Calculated properties

[transition-state theory on ωB97M-V//r²SCAN+rVV10] a-SiO₂ (4.1 Si-CH₃/nm²), reaction aniline → NHPh* + H* (by N-H scission, opening one of the surface's Si-O bonds), cell footprint 1.45 nm², gas pressure set to 10 Pa (remark: r2SCAN+rVV10 missed its lab check on sticking probabilities; may include the release of crowding strain; one patch of a glass that a learned potential made; the product can fall back, so it assumes a further step that takes 1 s; the saddle covers only part of the step; the slab may have a lower form): log10 of the net rate per site in s⁻¹, ignoring competing reactions (150 °C) = -8.5, log10 of the net rate per site in s⁻¹, ignoring competing reactions (250 °C) = -9.5, log10 of the net rate per site in s⁻¹, ignoring competing reactions (350 °C) = -10.1, log10 of the net rate per site in s⁻¹, ignoring competing reactions (450 °C) = -10.6